A Si dangling bond (backed by three Si, a model of the Pb1 centre) near the interface of interface between SiO2 and Si(001) (0.6 Å into the Si from interface 2, total charge 0, reaction: Si-H + NH3 → Si-NH2 + H2) was studied in r2SCAN+rVV10 (remark: one path at one site in one model; an end point may not be fully relaxed; the path dips below its start; not checked against measurements), where its IS energy vs. isolated neutral passivated site + NH3(g) equals 0.65 eV.
Within harmonic transition-state theory on RPBE//rev-vdW-DF2, the dissociation of adsorbed CCHOH into adsorbed CCHO and H on Ir(111) is found to have a lg(k_fwd/s⁻¹) at 200 °C of 9.0, a lg(k_fwd/s⁻¹) at 300 °C of 9.7, a lg(k_fwd/s⁻¹) at 400 °C of 10.3 and a lg(k_rev/s⁻¹) at 300 °C, site-normalised, unit coverages of 8.7.
F-43m 3C-SiC with Ga impurities filling 3.7% of the C sites (N_Ga = 1.8×10²¹ cm⁻³) (periodic array of neutral dopants, at the undoped r2SCAN lattice, no spin-orbit coupling) was studied in TASK on r2SCAN geometries (remark: not checked against measurements; the valence band edge is ill-defined), where its calculated mean energy of the lowest minority-spin impurity band in the gap (above the valence band edge) equals 0.70 eV, its calculated bottom of the lowest minority-spin impurity band in the gap (above the valence band edge) equals 0.23 eV, its calculated top of the lowest minority-spin impurity band in the gap (above the valence band edge) equals 1.81 eV, its occupancy of the lowest minority-spin impurity band in the band gap equals 95 %, its share on Ga of the lowest minority-spin impurity band in the gap equals 33 % and its contribution from atoms neighbouring the Ga impurity to the lowest-lying minority-spin defect band in the gap equals 29 %.
Within rev-vdW-DF2, nickelphosphide (trinickel phosphide) is found to have a highest phonon wavenumber, LO-TO splitting not included of 409 cm-1, a zero-point energy of 0.041 eV atom⁻¹ and a molar vibrational entropy at 298 K (per mole of formula units) of 109.7 J/(mol K).
one Ru adatom on pseudomorphic 2 ML Ru/Pt(111) was studied in transition-state theory on RPBE with r2SCAN+rVV10's prefactor (remark: not checked against measurements; the added element's arrangement is assumed), where its hopping rate per path in the easiest direction at 25 °C equals 320 s⁻¹, its hopping rate per path in the easiest direction at 100 °C equals 32000 s⁻¹, its hopping rate per path in the easiest direction at 250 °C equals 6.3e+06 s⁻¹ and its hopping rate per path in the easiest direction at 400 °C equals 1.2e+08 s⁻¹.
The band of the symmetric N-H stretch of weakly hydrogen-bonded NH2 bonded to Si (5 modes per cell) at the reacting site before the step N-H* + Hf(NMe2)4 → N-Hf(NMe2)3* + HNMe2 on β-Si3N4(0001) with NH2 and NH coverages of 6.0 and 6.0 nm⁻² (1.5 nm² cell) was studied in DFT (PBEsol) (remark: not checked against measurements; rough, from few k-points), where its IR band intensity per simulation cell (sum over both field directions parallel to the surface) equals 1200 km/mol.
La on Hf's site in monoclinic HfO2 [P21/c] (charge 0, spin 1/2, about C1 symmetry, nucleus: O with 3 Hf at 2.05 to 2.14 Å, 4.93 Å from the atom with the most spin) was studied in r2SCAN on HSE06 geometries (remark: in a test radical the isotropic part was over 25% off the all-electron value), where its a_iso(¹⁷O) equals -3.30 MHz and its anisotropic ¹⁷O hyperfine coupling constant b (A∥ = a + 2b) equals -3.40 MHz.
Within ωB97X-D3(BJ), gaseous ReOCl⁺ (quartet, cation of: chlorooxorhenium) is found to have a Hirshfeld partial charge on rhenium of 1.00 e, a Hirshfeld partial charge on oxygen of -0.10 e, a Hirshfeld partial charge on chlorine of 0.10 e, a Hirshfeld spin on Re of 2.83, a Hirshfeld spin on O of 0.02 and a Hirshfeld spin on Cl of 0.14.
the dissociation of adsorbed MoBr3 into adsorbed MoBr2 and Br on Mo(110) was studied in harmonic transition-state theory on RPBE//rev-vdW-DF2 (remark: no saddle, as the path falls straight to the products; a reactant or product has no intact minimum; further bonds break past the saddle), where its lg(k_rev/s⁻¹) at 300 °C, site-normalised, unit coverages equals 5.5.
Within r2SCAN+SOC, LaOs2B2 [Fddd] (r2SCAN structure, axes a < b < c) is found to have a product of bulk resistivity and electron mean free path for current along a, with constant mean free path of 47.2 ×10⁻¹⁶ Ω m², a resistivity–mean free path product for transport along b, constant-λ approximation of 22.0 ×10⁻¹⁶ Ω m², a ρ₀λ product along c (constant mean free path approximation) of 23.0 ×10⁻¹⁶ Ω m² and a ρ0λ from the directionally averaged conductivity in the constant-mean-free-path approximation of 27.2 ×10⁻¹⁶ Ω m².
Within DFT (PBEsol), the band of the bend of OH bonded to two Al (mixed with the bend of OH bonded to two Al and Hf; the 2nd highest in wavenumber of 3 such; one mode per cell) at the reacting site after the step O-H* + Hf(OMe)4 → O-Hf(OMe)3* + MeOH on hydroxylated α-Al2O3(0001) (15.3 bridging OH/nm²) (1.4 nm² cell) (remark: not checked against measurements; the product may have lower forms; rough, from few k-points) is found to have an IR band intensity per simulation cell (sum over both field directions parallel to the surface) of 28 km/mol.
Within binary-encounter-Bethe (BEB) theory on Hartree-Fock orbitals with an ωB97M-V threshold, gaseous Y(iPr-fmd)2 (name: bis(N,N'-diisopropylformamidinato)yttrium) (remark: not checked against measurements; Hartree-Fock's electronic state may differ from DFT's) is found to have a Maxwellian electron-impact ionization rate coefficient at Te = 2 eV of 7.4e-15 m³/s, a Maxwellian electron-impact ionization rate coefficient at Te = 3 eV of 2.4e-14 m³/s, a Maxwellian electron-impact ionization rate coefficient at Te = 5 eV of 8.8e-14 m³/s and a Maxwellian electron-impact ionization rate coefficient at Te = 10 eV of 3.6e-13 m³/s.
Co dopant at the coincidence-site-lattice interface between Ru(0001) and two stacked graphene sheets (one solute atom per 0.82 nm², matched at 13:16 surface cells, rotated by 13.9°, graphene strained by -1% and -1%) was studied in r2SCAN+rVV10 (remark: the same calculation in r2SCAN missed its lab check; an idealized interface, with no sites tried inside the graphene), where its Rice-Wang change in work of separation per solute atom, solute on the Ru fracture surface (negative if embrittling) equals 0.09 eV and its change in the Griffith work of interfacial separation due to the solute (solute on the Ru fracture surface) equals 0.02 J/m².
A Si atom (bonded to 1 O at 1.66 Å and 4 C at 1.87 to 2.01 Å; bonded to the added C; 0.3 Å into the 4H-SiC from the interface at the C face (000-1) of 4H-SiC) at interstitial C (charge -1; spin moment 1 μB; 2.2 Å into the 4H-SiC from the interface at the C face (000-1) of 4H-SiC) in a stack of SiO2 on the polar faces of 4H-SiC was studied in HSE06 ΔSCF (remark: atoms' shifts narrowly missed their lab check; one small model of the interface; the mean of any spin-split line; the frozen core made Si's shifts 12% too large in test molecules), where its Si 2p core-level shift (CLS) referenced to the average binding energy inside the 4H-SiC with the defect absent equals -0.27 eV.
Within ωB97X-D3(BJ), gaseous OsH2⁻ (quartet, anion of: osmium dihydride) is found to have a zero-point energy EZP of 0.225 eV.
[Zn(C3H4N2)(H2O)5]^2+ + C3H4N2 <=> [Zn(C3H4N2)2(H2O)4]^2+ + H2O (aqueous) (ligand, in any protonation state: pyrazole) was studied in ωB97M-V/SMD//B3LYP-D4 with no outer waters (remark: this method missed its lab check; the method's mean absolute error on like measurements is 8.1 log units), where its log10 K_assoc at T = 25 °C equals 1.5 and its standard Gibbs energy of reaction (ΔrG°) at 25 °C equals -8.6 kJ/mol.